r2SCAN meta-GGA run on In3Li (Pm-3m) finished: density of states within about 0.4 eV of the Fermi level = 0.355 states/eV per atom
HISS+SOC run on Pt3OsY2Si4 (P-4m2), +1.2% isotropic strain within the (001) plane finished: density of states within about 0.2 eV of the Fermi level = 0.224 states/eV per atom
PBEsol+DMFT run on Pt2Fe5Pd (Imm2) finished: largest lasting moment of a d shell in the paramagnet = 2.390 μB, largest instantaneous moment of a d shell = 2.697 μB
TM run on V5Ir (Cmmm), +1.5% biaxial strain in the (100) plane finished: theoretical band gap = 0.00 eV